{"formula": "ScNbV₄", "sg": "F4̄3m", "xc": "WC", "volume [Å³ per atom]": 15.4}
{"formula": "Mg₂AlGa₃O₈", "sg": "R3̄m", "xc": "r2SCAN+D3(BJ)", "mean electronic relative permittivity": 3.300, "long-wavelength refractive index (mean over directions)": 1.817, "birefringence (extraordinary less ordinary index)": -0.027}
{"formula": "ZrAuZn₂", "sg": "F4̄3m", "xc": "PET-OMAD-S (machine-learned potential)", "longitudinal speed of sound in a polycrystal [km/s]": 3.873, "transverse speed of sound in a polycrystal [km/s]": 1.502, "elastic Debye temperature [K]": 198.9}
{"formula": "CdHgZn₂Se₄", "sg": "P3m1", "case": "pressure: 2 GPa", "xc": "DFT-PBEsol", "lowest optical phonon at the zone centre (negative if imaginary) [cm⁻¹]": 16.85}
{"formula": "BaCdS2", "sg": "R-3m", "xc": "PET-OMat-S (machine-learned potential)", "remark": "without LO-TO splitting", "highest zone-center phonon frequency [cm⁻¹]": 378}
{"formula": "TiIn", "sg": "Pmma", "xc": "DFT (r2SCAN)", "remark": "doubtful: the average over energy may be far from the value at the Fermi level itself, and can even change the other way", "density of states within about 0.2 eV of the Fermi level [states/eV per atom]": 0.965}
{"formula": "HfZrN₂O", "sg": "I4mm", "case": "pressure: 12 GPa", "xc": "DFT (r2SCAN)", "calculated smallest direct gap [eV]": 2.620}
{"formula": "LaCdSi", "sg": "I4₁md", "case": "fixed LaAgSi cell", "xc": "DFT (r2SCAN)", "remark": "without LO-TO splitting", "highest zone-center phonon frequency [cm⁻¹]": 332}
{"formula": "TaSi", "sg": "I41/amd", "case": "on the lattice of TaAl", "xc": "DFT (r2SCAN)", "density of states within about 0.2 eV of the Fermi level [states/eV per atom]": 0.659, "mean Fermi velocity [10⁵ m/s]": 4.905, "Drude plasma energy (mean over directions) [eV]": 5.914, "Drude plasma energy (in the basal plane) [eV]": 5.977, "Drude plasma energy (along c) [eV]": 5.786, "resistivity times mean free path, ρλ (mean over directions) [10⁻¹⁶ Ω m²]": 8.959}
{"formula": "VSi₃C₄", "sg": "Cm", "xc": "hybrid DFT (HSE06)", "net magnetic moment [μB per atom]": 0.12}
{"formula": "Al₇As₅Sb₂", "sg": "R3m", "case": "pressure: 1.5 GPa", "xc": "PET-OMat-S (machine-learned potential)", "remark": "without LO-TO splitting", "highest zone-center phonon frequency [cm⁻¹]": 377}
{"formula": "BaGeO3", "sg": "R-3", "xc": "hybrid DFT (HSE06)", "calculated band gap [eV]": 5.09}
{"formula": "Ge₂Sn₄Se₅Te", "sg": "P3m1", "case": "-1% (112̄0) biaxial strain", "xc": "N12", "lowest optical phonon at the zone centre (negative if imaginary) [cm⁻¹]": 28.07}
{"formula": "Nb₄ZnC₂P", "sg": "P6̄m2", "xc": "DFT-PBEsol", "remark": "without LO-TO splitting", "highest zone-center phonon frequency [cm⁻¹]": 638}
{"formula": "Na₂MnSnSTe₃", "sg": "Cm", "xc": "vdW-DF", "remark": "doubtful: it includes the strain energy of another functional's geometry", "formation energy [eV per atom]": -0.56}
{"formula": "Nb₆IrPt", "sg": "Pm3̄", "xc": "DFT (r2SCAN)", "bulk modulus [GPa]": 227}
{"formula": "Al4GeSnO10", "sg": "Amm2", "xc": "SevenNet-0+D3(BJ) (machine-learned potential)", "volume [Å³ per atom]": 10.6}
{"formula": "Nb₂W₃Mo₄", "sg": "P3̄m1", "case": "+1% (0001) biaxial strain, out-of-plane dimension fixed", "xc": "HLE17", "density of states within about 0.2 eV of the Fermi level [states/eV per atom]": 0.584}
{"formula": "Co₂ZrGe₂", "sg": "I4/mmm", "case": "-1.6% (110) biaxial strain", "xc": "DFT (LDA)", "density of states within about 0.2 eV of the Fermi level [states/eV per atom]": 0.618, "energy relative to the unstrained cell [meV/atom]": 8.569, "mean in-plane stress, positive in tension [GPa]": -6.290}
{"formula": "α-germanium nitride", "case": "+3.6% (112̄0) biaxial strain, out-of-plane dimension fixed", "xc": "HSEsol", "calculated band gap [eV]": 3.02}
{"formula": "Nowotny–Juza LiMgAs", "xc": "DFT-PBEsol", "volume [Å³ per atom]": 19.4}
{"formula": "infinite-layer SrCuO₂", "case": "under uniaxial strain of +3.6% in the [110] direction", "xc": "DFT (r2SCAN)", "density of states within about 0.2 eV of the Fermi level [states/eV per atom]": 0.182, "mean Fermi velocity [10⁵ m/s]": 6.701, "Drude plasma energy (mean over directions) [eV]": 4.060, "resistivity times mean free path, ρλ (mean over directions) [10⁻¹⁶ Ω m²]": 20.61, "energy relative to the unstrained cell [meV/atom]": 13.68, "uniaxial stress, positive in tension [GPa]": 9.235}
{"formula": "Ag₂AlAsS₄", "sg": "P1", "xc": "HISS", "remark": "doubtful: this method may have relaxed the cell to another structure than the given one; without LO-TO splitting", "highest zone-center phonon frequency [cm⁻¹]": 525}
{"formula": "Na2YBiO4", "sg": "P2/m", "xc": "SevenNet-l3i5 (machine-learned potential)", "volume [Å³ per atom]": 14.9}